First-principles data

crystal; functional; remark; result
the reaction Ru(C2H5)Cp(CO)* → RuCp(CO)* + C2H5* on Ru(10-11); harmonic transition-state theory on optB88-vdW//rev-vdW-DF2; "the same calculation in rev-vdW-DF2 missed its lab check on barriers; the barrier may be far too high, as the path may not begin at the reactant's lowest pose; the path may not begin at the reactant's pose"; log10 of the site-normalized backward rate constant in s⁻¹ at unit coverages, 300 °C 0.3
bond scission step BH₂N(C(CH₃)(NCH(CH₃)₂))(CH(CH₃)₂)(a) → BHN(C(CH₃)(NCH(CH₃)₂))(CH(CH₃)₂)(a) + H(a) on the Co(0001) facet; harmonic transition-state theory on RPBE//rev-vdW-DF2; -; "log10 of the site-normalized backward rate constant in s⁻¹ at unit coverages, 300 °C 2.1; log10 of the reactive uptake coefficient per gas-surface collision at T = 300 °C -16.0"
surface reaction MoO₂I₂(ads) + H(ads) → MoO₂I(ads) + HI(ads) on Mo(110); harmonic transition-state theory on optB88-vdW//rev-vdW-DF2; "the same calculation in rev-vdW-DF2 missed its lab check on barriers; a bond is so stretched that an adsorbate may be little more than its pieces; no saddle, and the path may rise further"; log10 of the site-normalized backward rate constant in s⁻¹ at unit coverages, 300 °C 11.1
reaction CN* → C* + N* on Si/Ti-terminated C54-TiSi2(131) (axes a < b < c); harmonic transition-state theory on r²SCAN+rVV10//rev-vdW-DF2; "the same calculation in rev-vdW-DF2 missed its lab check on barriers; the surface itself rearranges"; log10 of the site-normalized backward rate constant in s⁻¹ at unit coverages, 300 °C -4.9